Simulation summary

Q: What does transition-state theory on RPBE with PBEsol's prefactor give for a single Ru adatom at an Co-decorated B step of Ru(0001) (triangular microfacet, Co in every third edge site) (remark: the same calculation in r2SCAN+rVV10 missed its lab check on barriers; functionals disagree on its spin; the added element's arrangement is assumed)?
A: The terrace hopping rate per path at 25 °C is 43 s⁻¹, the terrace hopping rate per path at 100 °C is 6700 s⁻¹, the terrace hopping rate per path at 250 °C is 2.1e+06 s⁻¹ and the terrace hopping rate per path at 400 °C is 5.1e+07 s⁻¹.

Q: What does transition-state theory on RPBE with r2SCAN+rVV10's prefactor give for stepped Ir(100) with a close-packed step and a single Ir adatom (remark: the same calculation in r2SCAN+rVV10 missed its lab check on barriers)?
A: The terrace hopping rate per path at 25 °C is 1.3e-05 s⁻¹, the terrace hopping rate per path at 100 °C is 0.037 s⁻¹, the terrace hopping rate per path at 250 °C is 310 s⁻¹ and the terrace hopping rate per path at 400 °C is 47000 s⁻¹.

Q: What does transition-state theory on r2SCAN+rVV10 with PBEsol's prefactor give for a single Ru atom adsorbed at a close-packed step of Rh(100) (remark: this method missed its lab check on barriers; the program warned about an electronic state; functionals disagree on its spin; the slab's magnetism may be an artefact)?
A: The terrace hopping rate per path at 25 °C is 3.2e-06 s⁻¹, the terrace hopping rate per path at 100 °C is 0.013 s⁻¹, the terrace hopping rate per path at 250 °C is 170 s⁻¹ and the terrace hopping rate per path at 400 °C is 32000 s⁻¹.

Q: What does transition-state theory on PBEsol with r2SCAN+rVV10's prefactor give for a single Au atom adsorbed at a close-packed step of Cu(100) (remark: the same calculation in r2SCAN+rVV10 missed its lab check on barriers)?
A: The terrace hopping rate per path at 25 °C is 74 s⁻¹, the terrace hopping rate per path at 100 °C is 9300 s⁻¹, the terrace hopping rate per path at 250 °C is 2.3e+06 s⁻¹ and the terrace hopping rate per path at 400 °C is 4.9e+07 s⁻¹.

Task: estimate the transition-state theory on PBEsol with r2SCAN+rVV10's prefactor result for Al/Al(111), single adatom at a B-type step (remark: the same calculation in r2SCAN+rVV10 missed its lab check on barriers).
Answer: terrace hopping rate per path at 25 °C 1.6e+11 s⁻¹

Q: What does transition-state theory on RPBE with PBEsol's prefactor give for a single Cu adatom at an A step (with a square microfacet) of Pt(111) (remark: the same calculation in r2SCAN+rVV10 missed its lab check on barriers)?
A: The terrace hopping rate per path at 25 °C is 4e+09 s⁻¹, the terrace hopping rate per path at 100 °C is 1.5e+10 s⁻¹ and the terrace hopping rate per path at 250 °C is 6.3e+10 s⁻¹.

Task: estimate the transition-state theory on PBEsol with r2SCAN+rVV10's prefactor result for a single Mo adatom at a close-packed Mo(110) step with Mg occupying half of the edge sites in alternation (remark: the same calculation in r2SCAN+rVV10 missed its lab check on barriers; the adatom is metastable, as it's lower once it enters or rearranges the surface; the added element's arrangement is assumed).
Answer: terrace hopping rate per path at 25 °C 28 s⁻¹, terrace hopping rate per path at 100 °C 4100 s⁻¹, terrace hopping rate per path at 250 °C 1.3e+06 s⁻¹ and terrace hopping rate per path at 400 °C 3e+07 s⁻¹

Task: estimate the transition-state theory on RPBE with r2SCAN+rVV10's prefactor result for a single W atom adsorbed at a close-packed step of Ag(100) (remark: the same calculation in r2SCAN+rVV10 missed its lab check on barriers; the adatom is metastable, as it's lower once it enters or rearranges the surface; the prefactor is assumed, and may be tenfold off).
Answer: terrace hopping rate per path at 25 °C 8.2e+06 s⁻¹, terrace hopping rate per path at 100 °C 1e+08 s⁻¹, terrace hopping rate per path at 250 °C 1.8e+09 s⁻¹ and terrace hopping rate per path at 400 °C 8.7e+09 s⁻¹

Q: What does transition-state theory on r2SCAN+rVV10 with PBEsol's prefactor give for a single Mo atom adsorbed at a close-packed step of Ta(110) (remark: this method missed its lab check on barriers; the program warned about an electronic state; the slab's magnetism may be an artefact)?
A: The terrace hopping rate per path at 25 °C is 660 s⁻¹, the terrace hopping rate per path at 100 °C is 55000 s⁻¹, the terrace hopping rate per path at 250 °C is 8.3e+06 s⁻¹ and the terrace hopping rate per path at 400 °C is 1.4e+08 s⁻¹.

Task: estimate the transition-state theory on RPBE result for a single Ru adatom at an A step (with a square microfacet) of Co(0001) (remark: the same calculation in r2SCAN+rVV10 missed its lab check on barriers).
Answer: terrace hopping rate per path at 25 °C 5.4e+10 s⁻¹

Task: estimate the transition-state theory on r2SCAN+rVV10 result for a single Au adatom at an A step (with a square microfacet) of Au(111) (remark: this method missed its lab check on barriers; only a scale, as the barrier is under 3 kT).
Answer: terrace hopping rate per path at 250 °C 6.4e+10 s⁻¹ and terrace hopping rate per path at 400 °C 1.2e+11 s⁻¹

Q: What does transition-state theory on RPBE give for a single Ni adatom at an A step (with a square microfacet) of Ni(111) (remark: the same calculation in r2SCAN+rVV10 missed its lab check on barriers; only a scale, as the barrier is under 3 kT)?
A: The terrace hopping rate per path at 100 °C is 1.2e+11 s⁻¹, the terrace hopping rate per path at 250 °C is 2.7e+11 s⁻¹ and the terrace hopping rate per path at 400 °C is 4.4e+11 s⁻¹.